We ran PBEsol on the (11-20) surface of In2NP (P3m1) (7.6 Å film) and found that its CBM depth below vacuum is 4.6 eV.

When the (11-20) surface of Hg4ZnTe5 (R3m) (4.5 Å film) is calculated with LDA, the calculated minimum direct band gap is 1.633 eV.